Boltzmann equation in PBEsol gives monoclinic BaZn₂(AsO₄)₂ in P2₁/c (temperature: 300) a lattice thermal conductivity anisotropy κ_max/κ_min at 300 K (PBEsol, BTE) of 1.27, an average phonon linewidth-to-frequency ratio at 300 K from the Boltzmann transport equation with PBEsol of 4.66 % and a coherence fraction κC/κL at 300 K (PBEsol, BTE) of 31.10 %.